At the transition-state theory on optB88-vdW//r²SCAN+rVV10 level, the reaction [C6H5N]H* + Hf(NMe2)4 → [C6H5N]Hf(NMe2)3* + HNMe2 (Hf(NMe2)4 = tetrakis(dimethylamido)hafnium) at a full inhibitor layer of aniline (bound by aniline + OH* → C6H6N* + H2O; 2.7 per nm²), less one molecule per cell, on amorphous TiO2 with 4.1 OH per nm² (1.46 nm² cell, gas at 10 Pa) (remark: not checked against measurements; one patch of a glass that a learned potential made; with estimated vibrations) shows a log10 of the forward rate constant from the adsorbed state (s⁻¹) at 250 °C of -1.9.
At the rev-vdW-DF2 level, the TiSi2 (110) surface (Fddd, #70) (outer planes as cut: Si2/Ti2/Si2/Si2 at depths of 0.0/0.7/1.4/2.1 Å, axes: 4.8 × 8.3 × 8.5 Å) (remark: not checked against measurements) shows a γ_surf of 2.40 J m-2.
According to r²SCAN+rVV10, a fully strained (unrelaxed in-plane) epitaxial Nb layer on Ir(100) (θ = 3 ML) has an electronic work function (EWF) of 4.70 eV, a shortest interfacial bond length to substrate Ir of 2.83 angstrom, a QTAIM (Bader) charge per atom of the first layer of 0.57 e, a magnitude of the topmost atomic layer's Hirshfeld magnetic moment per atom (spin only) of 0.00 Bohr magnetons and an εd − EF (top layer) of 0.84 eV.
At the ωB97M-V/SMD//B3LYP-D4 level, the aqueous cleavage of the Si-Si bond of SiH3-SiH3 (a cluster model of silicon) by HF (3 further explicit waters, etchant at 1 mol/L, associative path) (remark: this method missed its lab check) shows an electronic complexation energy (reactant complex minus separated reactants) of -13.1 kJ mol⁻¹, an Eel(TS1) − Eel(separated reactants) for Si–F bond formation with 2 H transfers of 38.2 kJ mol⁻¹, an electronic energy of the intermediate (IM, adduct) relative to the separated-reactant asymptote of 36.2 kJ mol⁻¹, an electronic energy of the second transition state relative to the separated reactants (Si-Si breaks and 2 H transfers) of 69.1 kJ/mol and an Eel(product complex) − Eel(separated reactants) of -104.4 kJ mol⁻¹.
According to r²SCAN ΔSCF on r²SCAN+rVV10 geometries, an F atom (in C2H5F4W; bonded to W; accepting an H bond from O; one of 3 alike) of the adsorbed product of the step O-WF5* + BEt3 → O-WEtF4* + BEt2F (earlier: WF6 binds at O-H and loses F as HF) on α-cristobalite SiO2(101) with 4.9 single silanols per nm² (coverage 0.61 per nm²) (remark: not checked against measurements; the product may have lower forms) has a ΔEB(F 1s) relative to W-bonded F in WF6 gas of -2.07 eV, an initial-state part of BE(F 1s) − BE(1s of W-bonded F in WF6 gas) of -1.02 eV and a final-state effect on the F 1s core-electron binding energy shift from F bonded to W in gaseous WF6 of -1.05 eV.
According to DD-PBE0, an interstitial O2 molecule in amorphous In2O3 (at a site beside a void where it rests at charge 0 as a triplet O2 molecule, with O bonded to no metal, and O bonded to In at 2.62 Å, Fermi level at the conduction band minimum, against O2 gas) (remark: a learned potential made the glass; not checked against measurements, and a related check on crystals missed; without dispersion; one site in one model) has a formation energy in charge state 0 of 1.39 eV, a formation energy in charge state -1 of 1.10 eV and a formation energy in charge state -2 of 0.31 eV.
At the r²SCAN+rVV10 level, the initially bare monoclinic ZrO2 (-111) surface at a HCl coverage of 10.5 nm⁻² (cell area 1.33 nm²) (remark: a rebuilt layer, which a real surface needn't reach; from a provisional projection) shows an initial-state average ICOHP of the back bonds to Zr left unbroken, for surface O that gains 1 added H neighbors of -3.96 eV and a mean ICOHP of the intact O–Zr back bonds after modification, for surface O bonded to 1 added H of -2.94 eV.
According to r²SCAN+rVV10, perovskite SrTiO3 ((111) film at +3% biaxial strain, space group Cc) (remark: not checked against measurements) has a calculated E_gap of 2.58 eV.
According to transition-state theory on optB88-vdW//r²SCAN+rVV10 (no better than guessing on published processes), the initial uptake of bis(ethylcyclopentadienyl)ruthenium after the inhibitor aniline (100 Pa; a layer with a one-molecule gap in each cell wherever it stays) on bare Ru(0001) versus amorphous Ta2O5 with 4.7 OH per nm² (precursor at 10 Pa) (remark: r2SCAN+rVV10 missed its lab check on sticking probabilities; first steps on ideal surfaces, not a film's selectivity; one patch of a glass that a learned potential made; the slab has a lower form; this approach missed its lab check on selectivity; uptake on Ru(0001) may be too high; uptake on Ta2O5 is rough) has a log10 of the uptake rate ratio of Ru(0001) to Ta2O5 at 250 °C of 17.4 and a log10 of the uptake rate ratio of Ru(0001) to Ta2O5 at 350 °C of 14.5.
At the TASK level, missing O atom near the interface of amorphous HfO2 with amorphous InGa3Zn2O8 (distance from interface 1 into the amorphous InGa3Zn2O8: 6.3 Å) (remark: one site in one model; a metastable level in HSE06; the glass itself may hold the carrier; the same calculation in HSE06 missed its lab check) shows a defect level (+1/0) above EV of a-InGa3Zn2O8 of 0.77 eV.
According to optB88-vdW//rev-vdW-DF2, the reaction Ru(CH2CHCH2)2(cod)* → Ru(CH2CHCH2)(CH2CHCH)(cod)* + H* on Ru(0001) (cod: 1,5-cyclooctadiene) (remark: this method puts whole depositions too far uphill) has a ΔEr (each adsorbed species calculated separately) of -2.20 eV.
According to B2GP-PLYP-D3(BJ)//ωB97X-D3(BJ), the gas-phase dissociation InMe2(StBu) → InMe(StBu) + CH3 (remark: not checked against measurements) has a bond dissociation energy D_0 of 2.57 eV.
According to r²SCAN-D4//ωB97X-D3(BJ), dissociative electron attachment to gas-phase CuBr producing Cu⁻ and Br (remark: not checked against measurements; includes a large, rough spin-orbit shift) has an Eth (thermochemical, 0 K) of 2.09 eV.
According to r²SCAN+rVV10//rev-vdW-DF2, MoI3(ads) on Mo5Si3(110) with Si termination (remark: the same calculation in rev-vdW-DF2 missed its lab check on binding energies) has a harmonic free energy of adsorption at 10 Pa and 200 °C of -4.16 eV, a harmonic free energy of adsorption at 10 Pa and 300 °C of -3.85 eV and a harmonic free energy of adsorption at 10 Pa and 400 °C of -3.54 eV.
According to harmonic transition-state theory on r²SCAN+rVV10//rev-vdW-DF2, MoO2Cl2* + H* → MoO2Cl* + HCl* on Mo(110) (remark: the same calculation in rev-vdW-DF2 missed its lab check on barriers; probably too high; only an estimate, as no saddle converged) has a log₁₀(k1/s⁻¹), forward step, per site with θ = 1 for each adsorbed reactant, T = 200 °C of -13.4, a log₁₀(k1/s⁻¹), forward step, per site with θ = 1 for each adsorbed reactant, T = 300 °C of -8.4, a log₁₀(k1/s⁻¹), forward step, per site with θ = 1 for each adsorbed reactant, T = 400 °C of -4.9 and a log10 of the reverse reaction rate per site in s⁻¹ at unit coverages and 300 °C of 9.8.
According to B2GP-PLYP-D3(BJ)//ωB97X-D3(BJ), gaseous Sc(SiH3)3 (name: tris(silyl)scandium) (remark: not checked against measurements) has a vertical IP of 8.56 eV, an adiabatic ionization energy (rearranged cation) of 6.27 eV, an EA_vert of 1.73 eV, an adiabatic EA of 2.08 eV and an E(neutral) − E(anion) at the anion's equilibrium geometry of 2.28 eV.
At the GGA-PBEsol level, randomly distributed H_N substitutional defects in TiN (Fm-3m, #225) (defect-to-lattice-site ratio 2.9:100, corresponding to 6% of the nitrogen positions) shows a smallest nearest-neighbour separation between hydrogen atoms of 2.97 angstrom, a minimum interatomic distance r_min for H-N pairs of 2.92 angstrom, a minimum interatomic distance r_min for H-Ti pairs of 2.04 angstrom, a smallest nearest-neighbour separation between nitrogen atoms of 2.95 angstrom, a minimum interatomic distance r_min for N-Ti pairs of 2.03 angstrom and a smallest nearest-neighbour separation between titanium atoms of 2.87 angstrom.
At the PBE0-D3(BJ)//ωB97X-D3(BJ) level, the gas-phase ion-pair formation e⁻ + Sb(iPr)Cl2 → SbCl2⁻ + iPr⁺ + e⁻ (remark: not checked against measurements; a ground state's spin is unsure) shows an Eth (thermochemical, 0 K) of 7.78 eV.
At the one-shot HSE06 on r²SCAN+rVV10 orbitals and geometries level, an unsupported 6-cation-layer HfO2 (100) slab cleaved from the antipolar Pbca phase (top and bottom surfaces each with 1 HCl added per 26 Å², Miller indices of the 10.0 × 5.2 × 5.0 Å cell) (remark: not checked against measurements) shows a γ_surf (mean of both faces, relative to the crystal and free HCl at 0 K) of 0.79 J m-2, an energy above the monoclinic bulk (space group P21/c), with HCl referenced to the free molecule at 0 K of 272.9 meV per cation, a ΔE_bulk of the parent phase relative to the m-phase (P21/c) of 56.9 meV per cation and an integral adsorption energy per HCl, starting from the uncovered film (negative for exothermic uptake) of -1.917 eV.
According to LAK on r²SCAN geometries, an O atom (bonded to 3 In and 1 Ga at 1.92 to 2.42 Å) (the lower in coupling of 2 such) in amorphous ternary oxide containing indium and gallium in a mole ratio of 3 to 1 (defect-free, melt-quenched sample 3) (remark: such values missed their lab check; a learned potential made the glass) has a ¹⁷O quadrupole coupling constant (C_Q) of -2.38 MHz.
At the r²SCAN ΔSCF level, P on Si's site in HfSiO4 (I41/amd) (charge +1, atom: Hf with 8 O at 2.10 to 2.35 Å, 3.0 Å from the defect) (remark: such values missed their lab check, which had only other elements; the frozen core may make Hf's shifts 10 to 20% too large) shows an EB(Hf 4f) − EB(Hf 4f, perfect crystal) of 0.46 eV, an initial-state Hf 4f binding-energy shift with respect to the pristine crystal of 0.46 eV and a final-state contribution to the Hf 4f core-level shift relative to the perfect crystal of 0.00 eV.
At the r²SCAN+rVV10 level, a parallel bilayer of InSe sliding from AbbA BccB to AbbA CaaC stacking (at -4% biaxial strain, sites lettered from the bottom, anions in capitals) (remark: this method missed its lab check) shows a FK-model width of a shear domain boundary of 4.08 nm.
According to HSE, an O vacancy near the interface of amorphous Al2O3 on amorphous SiO2 (5.9 Å into the amorphous SiO2 from interface 1, at a site bonded to 2 Si) (remark: one site in one model; one charge is only metastable; not converged with the cell's size; this method missed its lab check) has a defect level (0/-1) above EV of a-Al2O3 of 5.52 eV, a trap depth below the conduction band of amorphous Al2O3, 0/-1 transition of -0.09 eV, a defect level (0/-1) above EV of a-SiO2 of 6.04 eV, a trap depth below the conduction band of amorphous SiO2, 0/-1 transition of 1.44 eV, a defect level (-1/-2) above EV of a-Al2O3 of 6.08 eV and a trap depth below the conduction band of amorphous Al2O3, -1/-2 transition of -0.64 eV.
According to PBEsol on r²SCAN geometries, the intrinsic I2 fault on the (0001) plane in CdS (P6_3mc, #186) (3% compressive strain normal to the plane, including the work done against the constant normal stress) has a fault-induced potential step ΔV (electron potential energy), crossing towards the cation face of -0.097 eV.